Q: What does DFT-r2SCAN give for Sc at the Σ5 (210)[001] symmetric tilt grain boundary in fcc Rh (substituting for Rh, 1.24 solute atoms per nm²)?
A: The nearest-neighbor Sc-Rh distance (shortest) is 2.82 Å, the Q_Bader of solute Sc is 1.63 e and the change in grain boundary normal expansion with respect to the clean boundary is 0.05 Å.